Crystal; Case; Method; Remark; Result
adsorbate-free Ru (0001) facet; Ru atom (bonded to 7 C, and to 2 Ru of the surface) of intact adsorbed tricarbonyl(1,3-cyclohexadiene)ruthenium, coverage 0.99 per nm²; r2SCAN on r2SCAN+rVV10 geometries; at best metastable, as a reacted form is lower; "net Bader charge of the ruthenium atom in the ground state 0.67 e; Ru Bader charge (core-hole state, incl. hole charge) 0.27 e; increase in the adsorbate's Bader electron population with the core hole (an overestimate of the charge transfer) 0.93"
clean (110)-oriented RuAl surface; "surface Ru atom (bonded to H, 6 Al and 4 Ru, and to 2 C and Pt of the adsorbate; 0.5 Å above the adsorbate-free surface's top heavy atom) beside intact adsorbed Pt(MeCp)Me3, coverage 1.00 per nm²"; r2SCAN on r2SCAN+rVV10 geometries; "partly dissociated, with a bond stretched by over 18%; at best metastable, as a reacted form is lower"; "net Bader charge of the ruthenium atom in the ground state -0.92 e; Ru Bader charge (core-hole state, incl. hole charge) -0.91 e"